Calculated properties

When B1 sodium bromide (-1% uniaxial strain along [001]) is calculated with r²SCAN, the strain energy per atom is 0.408 meV atom⁻¹ and the uniaxial normal stress (compression negative) is -0.451 GPa.
We ran DFT-LDA on CuAu-ordered Ga2PAs (P-4m2) (-3% biaxial strain in the (001) plane, other dimensions held) and found that its strain energy per atom is 23.32 meV atom⁻¹ and its mean in-plane stress (negative in compression) is -6.302 GPa.